Simulation summary

compound	case	method	remark	result
pristine Ru(0001)	reaction Hf(NMe2)4 → C8H23HfN4* + H* (by C-H scission; Hf(NMe2)4 = tetrakis(dimethylamido)hafnium) at a full inhibitor layer of butanethiol (bound by BuSH → C4H9S* + ½ H2; 5.7 per nm²), less one molecule per cell,, 1.57 nm² surface unit cell, gas-phase pressure of 10 Pa	transition-state theory on optB88-vdW//r2SCAN+rVV10	not checked against measurements; an unconfirmed saddle; with estimated vibrations	Arrhenius activation energy of the reaction from the adsorbed state (250 °C) 2.13 eV; log10 of the rate constant of the reaction from the adsorbed state in s⁻¹ (250 °C) -11.9; log10 of the reaction probability per collision (250 °C) -23.1
bare Cu(111)	reaction [C2H5S]* + Hf(NMe2)4 → NMe2* + [C2H5S]Hf(NMe2)3 (Hf(NMe2)4 = tetrakis(dimethylamido)hafnium) at a full inhibitor layer of ethanethiol (bound by EtSH → C2H5S* + ½ H2; 6.1 per nm²), 1.48 nm² cell, gas at 10 Pa	transition-state theory on rev-vdW-DF2//r2SCAN+rVV10	not checked against measurements; a higher saddle may lie on the way; a surface atom is drawn up, over an unknown barrier; an inhibitor lifts off the surface, over an unknown barrier; from a constrained structure, not a true saddle; includes a rearrangement of the surface; the top may be a constrained point on the way into the layer; with estimated vibrations	Arrhenius activation energy of the reaction from the adsorbed state (250 °C) 2.72 eV; log10 of the rate constant of the reaction from the adsorbed state in s⁻¹ (250 °C) -16.3; log10 of the reverse rate constant in s⁻¹ (250 °C) 5.1; log10 of the reaction probability per collision (250 °C) -32.2
amorphous SiO2 with 4.1 OH per nm²	reaction O-H* + HfCl4 → O-HfCl3* + HCl at a full inhibitor layer of benzotriazole (bound by benzotriazole + OH* → C6H4N3* + H2O; 2.1 per nm²), 1.45 nm² cell, gas at 10 Pa	transition-state theory on ωB97M-V//r2SCAN+rVV10	not checked against measurements; one patch of a glass that a learned potential made; the slab has a lower form; with estimated vibrations	Arrhenius activation energy of the reaction from the adsorbed state (250 °C) 0.94 eV; log10 of the rate constant of the reaction from the adsorbed state in s⁻¹ (250 °C) 4.1; log10 of the reverse rate constant in s⁻¹ (250 °C) 12.5; log10 of the reaction probability per collision (250 °C) -1.4
amorphous Si3N4 with 4.3 NH2 and 4.3 NH per nm²	reaction N-H* + SiH3(NSi2H6) → N-SiH2(NSi2H6)* + H2, 1.16 nm² cell, gas at 10 Pa	transition-state theory on rev-vdW-DF2//r2SCAN+rVV10	this method missed its lab check on sticking probabilities; a lower path may exist; an unconfirmed saddle; its edge-sharing tetrahedra may be unusually reactive; one patch of a glass that a learned potential made; the slab has a lower form; with estimated vibrations	Arrhenius activation energy of the reaction from the adsorbed state (250 °C) 0.90 eV; log10 of the rate constant of the reaction from the adsorbed state in s⁻¹ (250 °C) 3.4; log10 of the reverse rate constant in s⁻¹ (250 °C) -2.3; log10 of the reaction probability per collision (250 °C) -9.0
non-crystalline Al2O3 with 7.2 surface OH groups per square nanometer	reaction O-H* + AlMe3 → O-AlMe2* + CH4 (AlMe3 = trimethylaluminium), 1.11 nm² surface unit cell, gas-phase pressure of 10 Pa	transition-state theory on ωB97M-V//r2SCAN+rVV10	r2SCAN+rVV10 missed its lab check on sticking probabilities; a lower path may exist; includes a surface proton's move; one patch of a glass that a learned potential made; the slab has a lower form	Arrhenius activation energy of the reaction from the adsorbed state (250 °C) 0.44 eV; log10 of the rate constant of the reaction from the adsorbed state in s⁻¹ (250 °C) 8.5
Cu native-oxide surrogate, Cu2O(100) with 5.6 bridging OH per square nanometer	reaction O-H* + MoCl5 → O-MoCl4* + HCl at a full inhibitor layer of butylphosphonic acid (bound by BuPO3H2 + OH* → PC4H10O3* + H2O; 5.6 per nm²), less one molecule per cell,, 1.43 nm² surface unit cell, gas-phase pressure of 10 Pa	transition-state theory on optB88-vdW//r2SCAN+rVV10	not checked against measurements; a higher saddle may lie on the way; a surface atom is drawn up, over an unknown barrier; an unconfirmed saddle; its electronic state is in doubt; the adsorbed precursor is ionized, so this holds only at about one per cell; the reference layer relaxed to a lower form; with estimated vibrations	Arrhenius activation energy of the reaction from the adsorbed state (400 °C) 1.19 eV; log10 of the rate constant of the reaction from the adsorbed state in s⁻¹ (400 °C) 2.4
pristine W(110)	reaction HfCp2Me2 → Hf(C5H5)2Me* + Me* (HfCp2Me2 = bis(cyclopentadienyl)dimethylhafnium) at a full inhibitor layer of 3-hexyne (bound by hexyne → C6H9* + ½ H2; 3.4 per nm²), 1.48 nm² surface unit cell, gas-phase pressure of 10 Pa	transition-state theory on r2SCAN+rVV10	not checked against measurements; with estimated vibrations	Arrhenius activation energy of the reaction from the adsorbed state (250 °C) 2.94 eV; log10 of the prefactor of the reaction from the adsorbed state in s⁻¹ (250 °C) 10.0; log10 of the rate constant of the reaction from the adsorbed state in s⁻¹ (250 °C) -18.3; log10 of the reaction probability per collision (250 °C) -31.1
non-crystalline HfO2 with 6.7 surface OH groups per square nanometer	reaction Hf(NEtMe)4 → HfC12H32N4(H)* (in which the surface's O-H bond parts, with what it took from the surface in brackets; Hf(NEtMe)4 = tetrakis(ethylmethylamido)hafnium) at a full inhibitor layer of butylphosphonic acid (bound by BuPO3H2 + OH* → PC4H10O3* + H2O; 3.3 per nm²), less one molecule per cell,, 1.19 nm² surface unit cell, gas-phase pressure of 10 Pa	transition-state theory on HSE06-D3(BJ)//r2SCAN+rVV10	not checked against measurements; from a constrained structure, not a true saddle; one patch of a glass that a learned potential made; with estimated vibrations	Arrhenius activation energy of the reaction from the adsorbed state (250 °C) 0.12 eV; log10 of the rate constant of the reaction from the adsorbed state in s⁻¹ (250 °C) 8.2; log10 of the reverse rate constant in s⁻¹ (250 °C) 7.6; log10 of the forward rate per site in s⁻¹, ignoring the reverse reaction (250 °C) 4.0
pristine Mo(110)	reaction BuSH → C4H9S* + H* (BuSH = butanethiol), 1.12 nm² surface unit cell, gas-phase pressure of 10 Pa	transition-state theory on rev-vdW-DF2//r2SCAN+rVV10	this method missed its lab check on sticking probabilities; with estimated vibrations	Arrhenius activation energy of the reaction from the adsorbed state (250 °C) 0.13 eV; log10 of the rate constant of the reaction from the adsorbed state in s⁻¹ (250 °C) 11.1; log10 of the reverse rate constant in s⁻¹ (250 °C) -4.7; log10 of the reaction probability per collision (250 °C) 0.0
non-crystalline TiO2 with 4.1 surface OH groups per square nanometer	reaction Ru(PhEt)(Et-chd) → Ru(PhEt)* + Et-chd (Ru(PhEt)(Et-chd) = (1-ethyl-1,4-cyclohexadiene)(ethylbenzene)ruthenium), 1.46 nm² surface unit cell, gas-phase pressure of 10 Pa	transition-state theory on rev-vdW-DF2//r2SCAN+rVV10	this method missed its lab check on sticking probabilities; a higher saddle may lie on the way; a lower path may exist; an upper limit; crowded by its periodic images; its electronic state is in doubt; may be too low, as electrons probably enter the slab's coarsely sampled conduction band; one patch of a glass that a learned potential made	Arrhenius activation energy of the reaction from the adsorbed state (250 °C) 1.29 eV; log10 of the rate constant of the reaction from the adsorbed state in s⁻¹ (250 °C) 0.4
2×1 reconstruction of Si(100) with one OH and one H coadsorbed on each dimer and OH at the same end of every dimer in a row	reaction Mo(CO)6 → Mo(CO)5* + CO, 1.18 nm² surface unit cell, gas-phase pressure of 10 Pa	transition-state theory on ωB97M-V//r2SCAN+rVV10	r2SCAN+rVV10 missed its lab check on sticking probabilities	Arrhenius activation energy of the reaction from the adsorbed state (250 °C) 1.40 eV; log10 of the rate constant of the reaction from the adsorbed state in s⁻¹ (250 °C) -0.7; log10 of the reverse rate constant in s⁻¹ (250 °C) 7.3; log10 of the reaction probability per collision (250 °C) -13.1
m-ZrO2(-111) hydroxylated with 4.5 bridging OH nm⁻²	reaction O-H* + Zr(NMe2)4 → O-Zr(NMe2)3* + HNMe2 (Zr(NMe2)4 = tetrakis(dimethylamido)zirconium) at a full inhibitor layer of (dimethylamino)trimethylsilane (bound by SiMe3(NMe2) + H* → SiC3H9* + C2H7N; 3.0 per nm²), less one molecule per cell,, 1.33 nm² surface unit cell, gas-phase pressure of 10 Pa	transition-state theory on rev-vdW-DF2//r2SCAN+rVV10	not checked against measurements; a higher saddle may lie on the way; an unconfirmed saddle; with estimated vibrations	Arrhenius activation energy of the reaction from the adsorbed state (250 °C) 0.51 eV; log10 of the rate constant of the reaction from the adsorbed state in s⁻¹ (250 °C) 8.2; log10 of the reverse rate constant in s⁻¹ (250 °C) 4.1; log10 of the reaction probability per collision (250 °C) -8.9
bare (100) face of TiN	reaction Ru(EtCp)2 → C14H17Ru* + H* (by C-H scission, on the surface's metal atoms; Ru(EtCp)2 = bis(ethylcyclopentadienyl)ruthenium) at a full inhibitor layer of benzotriazole (bound by benzotriazole → C6H4N3* + ½ H2; 5.0 per nm²), 1.78 nm² surface unit cell, gas-phase pressure of 10 Pa	transition-state theory on optB88-vdW//r2SCAN+rVV10	not checked against measurements; from a constrained structure, not a true saddle; with estimated vibrations	Arrhenius activation energy of the reaction from the adsorbed state (250 °C) 5.08 eV; log10 of the rate constant of the reaction from the adsorbed state in s⁻¹ (250 °C) -35.5; log10 of the reaction probability per collision (250 °C) -46.2